Simulation summary

HSE06 run on rhombohedral LaAlO3 in R-3c, In on Al's site finished: emission width at 300 K (electron capture at charge +1) = 0.67 eV
RPBE-D3//r²SCAN+rVV10 run on CF2 on GaAs(110) with OH on all top Ga sites and H on all top As sites, one per site, coverage 0.74 per nm², reacted: CHOF2 (with OH from the surface, on Ga) (remark: not checked against measurements; the surface is metastable, as it has a lower form; other products may be lower) finished: reactive adsorption energy from the gas (negative if exothermic) = -2.04 eV
r²SCAN+rVV10 run on PH3 on fluorinated m-ZrO2(001) (7.5 bridging F/nm²), coverage 0.93 per nm², intact (remark: not checked against measurements) finished: adsorption energy (negative if bound) = -0.80 eV
LAK on r²SCAN geometries run on amorphous In-Ga-Zn oxide (In:Ga:Zn = 1:4:1), Ga atom (bonded to 4 O; 1.83 Å from the defect) at an O vacancy with one H 2.5 Å away (charge +1; as H on metal; the missing O was bonded to 3 Ga; the metals nearest to the vacant site are Ga at 1.8 Å, Ga at 2.2 Å, Ga at 2.3 Å, Zn at 2.8 Å and Ga at 3.1 Å) (remark: such values missed their lab check; a learned potential made the glass) finished: quadrupole coupling C_Q of ⁷¹Ga = 17.2 MHz
HSE06 on r²SCAN+rVV10 geometries run on freestanding (100)-oriented monoclinic HfO2 (P21/c) thin film with a thickness of 6 cation layers, with 1 × (3 O replaced by 2 N) on each face per 27 Å² cell (remark: this method missed its lab check; the k-mesh can miss a band edge) finished: ionisation energy (from the bulk band edge, mean of both faces) = 6.55 eV
HSE06 on r²SCAN geometries run on amorphous In-Zn oxide (In:Zn = 1:5), O atom (of a hydroxyl; neighbours Zn at 2.01 Å (which has 4 O), Zn at 2.10 Å (4 O), In at 2.15 Å (5 O); H at 0.997 Å; 1.0 Å from the defect) at interstitial H (charge +1; as a hydroxyl; nearest metals Zn at 2.4 Å, Zn at 2.4 Å, Zn at 2.5 Å, Zn at 2.6 Å and Zn at 2.7 Å) (remark: such values missed their lab check; a learned potential made the glass; includes a lasting rearrangement of the glass) finished: quadrupole coupling C_Q of ¹⁷O = -4.16 MHz, field-gradient asymmetry η = 0.32
r2SCAN run on Sb-doped Si3Ge (P-4m2, 0.521% of Si sites substituted, 1.9×10²⁰ cm⁻³), ordered alloy, periodic array of neutral dopants, site beside 2 Si and 2 Ge, at the undoped r2SCAN lattice, site symmetry mm2 (remark: the same calculation in HSE06 missed its lab check; another form is close in energy, and other methods may prefer it) finished: change from spin-orbit coupling in the optical effective mass (undoped host with as many electrons in rigid bands) = 0.0 %
r²SCAN ΔSCF on r²SCAN+rVV10 geometries run on (0001)-oriented β-Si3N4 with surface concentrations of 6.0 × 10¹⁴ NH2/cm² and 6.0 × 10¹⁴ NH/cm², Zr atom (in a molecule with no bond to the surface; bonded to 3 N and 5 C) of intact adsorbed ZrCp(NMe2)3, coverage 0.67 per nm² (remark: its lab check passed, but had no case like this; its calibration, in a metal, may not carry over; less sure for a transition metal in a compound) finished: core-level Zr 3d5/2 binding energy (from the vacuum level of the adsorbate-free surface, calibrated to one measured line) = 184.90 eV
HSE06 on r²SCAN geometries run on interstitially incorporated Mo in amorphous La2Si2O7, charge +2, Fermi level at mid-gap, mean over cells' lowest sites (remark: not checked against measurements; a learned potential made the glass) finished: solution energy (against a free Mo atom) = -4.01 eV
a collision-limit estimate on CCSD(T)//PBE0-D3(BJ) run on gas-phase reaction Mo(CO)5(NCMe) → Mo(CO)4(NCMe) + CO, NCMe: acetonitrile (remark: not checked against measurements) finished: log10 of an upper bound on the high-pressure rate constant in s⁻¹ (200 °C) = 2.1, log10 of an upper bound on the high-pressure rate constant in s⁻¹ (300 °C) = 5.0, log10 of an upper bound on the high-pressure rate constant in s⁻¹ (400 °C) = 6.9
r²SCAN+rVV10 run on OH-terminated α-cristobalite SiO2(101) with 4.9 single Si-OH groups per nm², band of the bend of OH bonded to Ta (mixed with the torsion of OH bonded to Ta; Ta-O stretch of OH bonded to Ta; the highest in wavenumber of 3 such; one mode per cell) at the reacting site before the step Ta-O-H* + HfCl4 → Ta-O-HfCl3* + HCl (earlier: TaCl5 binds at O-H and loses Cl as HCl, then H2O replaces the grafted group's Cl with OH, releasing HCl (four times)), 1.6 nm² cell (remark: not checked against measurements) finished: infrared intensity (per cell, field normal to the surface) = 0.4 km/mol
rev-vdW-DF2//r²SCAN+rVV10 run on fluorinated β-Ga2O3(010) with 11.6 F/nm², ligand transfer F* + SiF3Cl → Cl* + SiF4, which hands Cl to a top Ga atom (originally bonded to 3 F and 2 O), 1.37 nm² cell (remark: not checked against measurements; the surface is metastable, as it has a lower form) finished: adsorption energy before reaction (negative if bound) = -0.57 eV, reaction energy (from the separated reactants to the adsorbed products, before desorption) = -0.34 eV